With r²SCAN-D4//ωB97X-D3(BJ), we obtain for the gas-phase dissociative ionization e⁻ + AlCl2(hfac) → AlCl2 + hfac⁺ (rearranged) + 2 e⁻ (hfac: hexafluoroacetylacetonato) (remark: not checked against measurements) a thermodynamic threshold (T = 0 K) of 15.86 eV.
Calculations on the gas-phase dissociative ionization e⁻ + Si(OMe)2(OEt) → Si(OMe)2 + OEt⁺ (rearranged) + 2 e⁻ with r²SCAN-D4//ωB97X-D3(BJ) (remark: not checked against measurements) yield a thermodynamic threshold (T = 0 K) of 9.30 eV.
With PBE0-D3(BJ)//ωB97X-D3(BJ), we obtain for the reaction Pt(C2H4)(CO)2(g) + e⁻ → Pt(CO)2⁻(g) + C2H4⁺(g) + e⁻ (remark: not checked against measurements) a thermodynamic threshold (T = 0 K) of 10.37 eV.
With PBE0-D3(BJ)//ωB97X-D3(BJ), we obtain for the gas-phase DEA pathway of SiF2(NiPr2) with SiF2⁻ as the ionic fragment and NiPr2 as the neutral fragment (remark: not checked against measurements) a thermodynamic threshold (T = 0 K) of 1.62 eV.
With PBE0-D3(BJ)//ωB97X-D3(BJ), we obtain for the gas-phase ion-pair formation e⁻ + InH2(NEtMe) → InH2⁻ + NEtMe⁺ (rearranged) + e⁻ (remark: not checked against measurements) a thermodynamic threshold (T = 0 K) of 6.49 eV.
With PBE0-D3(BJ)//ωB97X-D3(BJ), we obtain for the gas-phase dissociative electron attachment e⁻ + GaMeCl2 → GaMeCl⁻ + Cl (remark: not checked against measurements) a thermodynamic threshold (T = 0 K) of 2.55 eV.
Calculations on the gas-phase dissociative ionization e⁻ + HfMe4 → HfMe3 + CH3⁺ + 2 e⁻ with r²SCAN-D4//ωB97X-D3(BJ) (remark: not checked against measurements) yield a thermodynamic threshold (T = 0 K) of 13.46 eV.
With r²SCAN-D4//ωB97X-D3(BJ), we obtain for dissociative ionization of gaseous LaCl3(PH3) to LaCl3⁺ + PH3 + 2e⁻ by electron impact (remark: not checked against measurements) a thermodynamic threshold (T = 0 K) of 10.52 eV.
Calculations on dissociative electron attachment to gas-phase CuHF yielding F⁻ and CuH with ωB97M-V//ωB97X-D3(BJ) (remark: not checked against measurements) yield a thermodynamic threshold (T = 0 K) of 0.01 eV.
Calculations on dissociative ionization of gaseous MoH(CO) to MoH⁺ + CO + 2e⁻ by electron impact with r²SCAN-D4//ωB97X-D3(BJ) (remark: not checked against measurements) yield a thermodynamic threshold (T = 0 K) of 8.95 eV.
Calculations on the gas-phase dissociative electron attachment e⁻ + Ta(iPr)F4 → Ta(iPr)F3⁻ (rearranged) + F with B2GP-PLYP-D3(BJ)//ωB97X-D3(BJ) (remark: not checked against measurements) yield a thermodynamic threshold (T = 0 K) of 4.95 eV.
Calculations on the gas-phase ion-pair formation e⁻ + GaMeI → GaMe⁺ + I⁻ + e⁻ with r²SCAN-D4//ωB97X-D3(BJ) (remark: not checked against measurements) yield a thermodynamic threshold (T = 0 K) of 6.69 eV.
Calculations on gas-phase dissociative ionisation to a cation made up of loosely bound fragments (InH3(C2H4) + e⁻ → InH3⁺ + C2H4 + 2e⁻) with CCSD(T)//ωB97X-D3(BJ) (remark: not checked against measurements) yield a thermodynamic threshold (T = 0 K) of 9.94 eV.
With r²SCAN-D4//ωB97X-D3(BJ), we obtain for the gas-phase dissociative ionization e⁻ + Rh(O2CH)3 → Rh(O2CH)2 + O2CH⁺ (rearranged) + 2 e⁻ (remark: not checked against measurements) a thermodynamic threshold (T = 0 K) of 10.89 eV.
With CCSD(T)//ωB97X-D3(BJ), we obtain for the gas-phase ion-pair formation e⁻ + Si(NH2)(OMe) → Si(OMe)⁺ + NH2⁻ + e⁻ (remark: not checked against measurements) a thermodynamic threshold (T = 0 K) of 9.93 eV.
With r²SCAN-D4//ωB97X-D3(BJ), we obtain for the gas-phase ion-pair formation e⁻ + GaMe(NCO) → Ga(NCO)⁻ + CH3⁺ + e⁻ (remark: not checked against measurements) a thermodynamic threshold (T = 0 K) of 10.66 eV.
With r²SCAN-D4//ωB97X-D3(BJ), we obtain for the gas-phase dissociative electron attachment e⁻ + AlMe2(NHtBu) → AlMe2⁻ + NHtBu (remark: not checked against measurements) a thermodynamic threshold (T = 0 K) of 3.38 eV.
With ωB97M-V//ωB97X-D3(BJ), we obtain for the ionizing electron–molecule collision e + Mg(SH) → SH + Mg⁺ + 2e in the gas phase (remark: not checked against measurements) a thermodynamic threshold (T = 0 K) of 9.52 eV.
Calculations on dissociative electron attachment to gas-phase PtF producing Pt⁻ and F with ωB97M-V//ωB97X-D3(BJ) (remark: not checked against measurements; unsure, as CCSD(T) disagrees) yield a thermodynamic threshold (T = 0 K) of 1.87 eV.
With PBE0-D3(BJ)//ωB97X-D3(BJ), we obtain for the gas-phase dissociative electron attachment e⁻ + Cu(nacnac)(NH3) → Cu(NH3)⁻ + nacnac (nacnac: N,N'-dimethyl-2,4-pentanediiminato) (remark: not checked against measurements) a thermodynamic threshold (T = 0 K) of 3.27 eV.
With PBE0-D3(BJ)//ωB97X-D3(BJ), we obtain for the gas-phase dissociative ionization e⁻ + (SiMe2OMe)2O → CH3Si(O)(CH3)OCH3 + SiMe2(OMe)⁺ + 2 e⁻ (parent molecule: 1,3-dimethoxytetramethyldisiloxane) (remark: not checked against measurements) a thermodynamic threshold (T = 0 K) of 11.81 eV.
Calculations on the gas-phase electron-impact dissociative ionization YI2 + e⁻ → I⁺ + YI + 2e⁻ with CCSD(T)//ωB97X-D3(BJ) (remark: not checked against measurements; includes a large, rough spin-orbit shift) yield a thermodynamic threshold (T = 0 K) of 13.68 eV.
With PBE0-D3(BJ)//ωB97X-D3(BJ), we obtain for the gas-phase ion-pair formation e⁻ + C2F3I → CF2CI⁺ + F⁻ + e⁻ (parent molecule: trifluoroiodoethylene) (remark: not checked against measurements) a thermodynamic threshold (T = 0 K) of 10.47 eV.
Calculations on the gas-phase ion-pair formation e⁻ + InH(NMe2)2 → InH(NMe2)⁺ + NMe2⁻ + e⁻ with PBE0-D3(BJ)//ωB97X-D3(BJ) (remark: not checked against measurements) yield a thermodynamic threshold (T = 0 K) of 8.41 eV.